Computed values

compound & space group & functional & total spin magnetisation (μ₀M_spin) [T] \\
\hline
FeNi₂P & Pnma & r2SCAN + spin-orbit coupling & 0.80 \\
L12 Pd₃Pt & Pm3̄m & r2SCAN + spin-orbit coupling & 0.33 \\
Fe₃Ni₁₂Ge & P4/mmm & r2SCAN + spin-orbit coupling & 1.13 \\
MoFe₄Ni & F4̄3m & r2SCAN + spin-orbit coupling & 1.26 \\